Calculated properties

We ran the RPA on formation and cohesion (on r2SCAN's orbitals) on BaSi4O9 [P-6c2] and found that its cohesive energy in the random-phase approximation is 6.13 eV atom⁻¹ and its formation energy in the random phase approximation is -3.14 eV atom⁻¹.

When Ti2Ge [I4/mcm] (double counting: fixed, bands: r2scan, kelvin: 600) is calculated with r2SCAN+DMFT at 600 K with a fixed double counting, paramagnetic, the gap in the paramagnetic DMFT spectral function is 0.0 eV, the DMFT quasiparticle mass enhancement m*/mb is 1.17, the DMFT Sommerfeld coefficient per mole of formula units is 3.6 mJ/(mol K²), the maximum persistent local magnetic moment along one axis in the paramagnetic state (DMFT) is 0.06 μB and the largest instantaneous local magnetic moment along one axis from DMFT is 1.61 μB.

We ran r²SCAN on ordered MgTe0.8S0.2 [Immm] and found that its density is 4.49 g/cm^3, its energy above the convex hull of competing phases is 106 meV per atom and its cohesive energy Ec is 3.14 eV atom⁻¹.

When La2CCl [R-3m] is calculated with r²SCAN, the modulus of elasticity in shear is 34 GPa and the Young's modulus is 88 GPa.

When TiNiSi-type MnNiSi is calculated with the learned potential PET-OMATPES (at r2SCAN's structures), the ML-potential formation energy E_form is -0.574 eV atom⁻¹ and the P_MLIP (DFT cell) is 0.6 GPa.

When a (0001)-oriented surface of Ti8C5 [R-3m] is calculated with r²SCAN, the E_surf is 2.59 J m⁻².

When Ru4Al3Ge [Pmmm] is calculated with the RPA on the bulk modulus (on r2SCAN's orbitals), the RPA bulk modulus is 212 GPa.

We ran rev-vdW-DF2 on Si2Se [Cmcm] and found that its ΔEf is -0.15 eV atom⁻¹.

When a (103)-oriented surface of BaAg2O2 [I41/amd] is calculated with r²SCAN, the E_surf is 0.71 J m⁻².

We ran r2SCAN+rVV10 on a (100)-oriented surface of ordered ZnTe0.2Se0.8 [I-4m2] and found that its E_surf is 0.51 J m⁻².

When δ-Ni3Sb is calculated with GGA-PBEsol, the ω_log is 16.8 meV and the λ⟨ω²⟩ is 74 meV².

When AgCdInS3 [Cc] is calculated with r2SCAN+rVV10, the modulus of elasticity in shear is 14 GPa and the Young's modulus is 39 GPa.